Computed values

HfCl4 on clean Rh(111), coverage 1.01 per nm², intact
functional: rev-vdW-DF2
d_min(Hf_ads-Rh_surf): 2.50 Å